Simulation summary

Within rev-vdW-DF2, AlHBr on the Al-terminated (110) surface of Al$_{3}$Ta (remark: this method missed its lab check) is found to have a formation energy referenced to solid aluminum and HBr gas of -1.70 eV.
Within r²SCAN, an O atom (bonded to 3 In and 1 Ga; 3.18 Å from the defect) at an O vacancy (charge 0; the missing O was bonded to 3 In and 1 Ga; nearest metals Ga at 1.6 Å, In at 1.9 Å, In at 2.4 Å, In at 2.5 Å and In at 3.7 Å) in a-In-Ga-O (cation ratio In:Ga = 3:1) (remark: such values missed their lab check; a learned potential made the glass; the sign means little, as η is near 1) is found to have a ¹⁷O QCC (C_Q) of 2.69 MHz and an EFG asymmetry parameter η of 0.95.